Computed values

| crystal | symmetry | system | functional | remark | surface energy [J/m2] |
|---|---|---|---|---|---|
| FeNbGe(0 1 0) | #62 | 7.6 Å film | HSE12s | doubtful: it includes the strain energy of another functional's geometry | -0.83 |
| RbBS3(0 0 1) | #14 | 5.6 Å film | HISS | doubtful: it includes the strain energy of another functional's geometry | 0.25 |
| ferruccite (NaBF4) | Cmcm | (100) surface, 10.2 Å film | PBEsol | - | 0.10 |
| Zn2SrCs2Se4(0 1 0) | #12 | 8.5 Å film | MACE-MPA-0+D3(BJ) (machine-learned potential) | - | 0.58 |
| AcScTeO6 | P312 | (11-20) surface, 5.4 Å film | r2SCAN+rVV10 | - | 1.34 |
| PtRhGe2(0 1 0) | #31 | 11.1 Å film | mBEEF | doubtful: it includes the strain energy of another functional's geometry | 2.06 |
| Ga2InAsSb2(0 1 0) | #8 | 4.3 Å film | PET-OMat-S (machine-learned potential) | - | 0.34 |
| TiY8(1 0 1) | #139 | 8.8 Å film | PBEsol | - | 1.13 |
| AlNiCa(0 1 0) | #57 | 15.0 Å film | HSE06 | doubtful: it includes the strain energy of another functional's geometry | 1.35 |
| CoFe6(0 0 1) | #139 | 9.8 Å film | r²SCAN | - | 2.43 |
| GdP5(0 0 1) | #11 | 15.5 Å film | CHGNet 0.3.0 (machine-learned potential) | doubtful: the cells may differ in a second way, such as a distortion that only some of them made, so their differences needn't come from the stated change | 0.50 |
| CaHgI2 | R-3m | (11-20) surface, 11.0 Å film | WC | - | 0.27 |
| TaZr3N2(1 0 0) | #63 | 11.4 Å film | r2SCAN+D3(BJ)-ATM | - | 2.62 |
| Al2ZnCu2(1 0 0) | #59 | 8.1 Å film | SevenNet-l3i5 (machine-learned potential) | - | 1.14 |
| RuAsSe | P21/c | (001) surface, 8.5 Å film | PET-OMat-S (machine-learned potential) | - | 0.79 |
| Ni2TiLaGe2(11-20) | #164 | 8.2 Å film | r2SCAN+rVV10 | doubtful: it includes the strain energy of another functional's geometry | 1.90 |
| CuIn6Sb2 | P-62m | (10-10) surface, 6.8 Å film | PBEsol | - | 0.41 |
| Al3Ru2(1 0 1) | #139 | 9.0 Å film | BLYP | - | 1.92 |
| In2Ag3Au4(1 0 0) | #12 | 8.8 Å film | PET-MAD-S 1.6 (machine-learned potential) | - | 0.83 |
| La2PdGa | P4/mmm | (110) surface, 10.3 Å film | HSE06 | doubtful: it includes the strain energy of another functional's geometry | 0.79 |
| AlCuIrNb(1 1 0) | #216 | 8.7 Å film | LDA | doubtful: it includes the strain energy of another functional's geometry | 2.45 |
| SnNiCuAg(0 1 0) | #11 | 6.5 Å film | LDA | doubtful: it includes the strain energy of another functional's geometry | 1.49 |
| BiInAu(11-20) | #156 | 4.7 Å film | HSE06 | doubtful: it includes the strain energy of another functional's geometry | 0.48 |
| GaZr4PN2(11-20) | #187 | 8.3 Å film | HSE06 | doubtful: it includes the strain energy of another functional's geometry | 1.94 |
| PtRh3(1 0 0) | #139 | 5.7 Å film | HISS | doubtful: it includes the strain energy of another functional's geometry | 2.57 |
| Pd4W(0 0 1) | #87 | 9.6 Å film | r²SCAN | - | 2.28 |
| ZnSiO3 | Pnma | (100) surface, 9.8 Å film | SevenNet-l3i5 (machine-learned potential) | - | 0.76 |
| PdTa(1 1 0) | #129 | 9.3 Å film | PBEsol | - | 2.35 |
| InAgAu2Y3Mg2(1 1 0) | #38 | 3.8 Å film | r2SCAN+D3(BJ)-ATM+SOC | doubtful: it includes the strain energy of another functional's geometry | 1.42 |
| Ni2Co(0001) | #164 | 12.0 Å film | rVV10 | doubtful: it includes the strain energy of another functional's geometry | 2.05 |
| ZnPdLaGe2(1 0 0) | #119 | 4.2 Å film | MS-PBEl | doubtful: it includes the strain energy of another functional's geometry | 1.18 |
| InBi3Se6(0 1 0) | #11 | 6.2 Å film | r²SCAN | doubtful: it includes the strain energy of another functional's geometry | 0.27 |